Simulation summary

Task: estimate the transition-state theory on rev-vdW-DF2//r2SCAN+rVV10 result for the etch step (*Ge)Ge(OH)3 + HF(g) → *GeH + GeF(OH)3(g) (HF breaking the last Ge-Ge back bond; once the site has reacted with 2 H2O) on Ge(111) with a monolayer of H (one on each outermost Ge atom) (1.25 nm² cell) (remark: r2SCAN+rVV10 missed its lab check on barriers).
Answer: log10 of the reaction rate per free site in s⁻¹ from the gas phase at 1 Torr and 25 °C -18.5, log10 of the reaction rate per free site in s⁻¹ from the gas phase at 1 Torr and 250 °C -9.6, log10 of the reaction rate per free site in s⁻¹ from the gas phase at 1 Torr and 600 °C -4.7, common logarithm of the rate coefficient in s⁻¹ for crossing the barrier from the adsorbed state at 25 °C -16.3, common logarithm of the rate coefficient in s⁻¹ for crossing the barrier from the adsorbed state at 250 °C -4.0 and common logarithm of the rate coefficient in s⁻¹ for crossing the barrier from the adsorbed state at 600 °C 2.6